Computed values

Within HSE06 hybrid DFT, V_Au× (site 1 of 4) in Pt2PdAu9 in P4/mmm (24-atom cell, μi = μi(pure element)) (remark: doubtful: it includes the strain energy of another functional's geometry) is found to have an energy of formation of 0.97 eV. V_S× (6-fold site) in Ca6HfS8 in Fm-3m (30-atom cell, μi = μi(pure element)) was studied in DFT (PBEsol), where its energy of formation equals 4.77 eV.